DFT results

Nb5MoCo4 (P4/mmm, no. 123) by MACE-MPA-0 (machine-learned potential) (remark: without LO-TO splitting) -> top zone-centre optical mode 220 cm^-1
Ba2GaNbO6 (P4/mmm), -0.8% uniaxial strain along [100] by MACE-MPA-0 (machine-learned potential) (remark: without LO-TO splitting) -> top zone-centre optical mode 649 cm^-1
Ti2Cu7 (Fmmm, no. 69) by DFT-r2SCAN (remark: without LO-TO splitting) -> top zone-centre optical mode 389 cm^-1
CuSnSb (P3m1, no. 156) by DFT-PBEsol (remark: without LO-TO splitting) -> top zone-centre optical mode 190 cm^-1
UHg2 (P6/mmm) by DFT-PBEsol (remark: without LO-TO splitting) -> top zone-centre optical mode 119 cm^-1
Ta3Ag2 (I4/mmm, no. 139) by DFT-PBEsol (remark: without LO-TO splitting) -> top zone-centre optical mode 183 cm^-1
Ni6Al5Pb (Cmmm, no. 65) by MACE-MPA-0 (machine-learned potential) (remark: without LO-TO splitting) -> top zone-centre optical mode 335 cm^-1
Y2NiZnO6 (R-3, no. 148) by MACE-MPA-0 (machine-learned potential) (remark: without LO-TO splitting) -> top zone-centre optical mode 523 cm^-1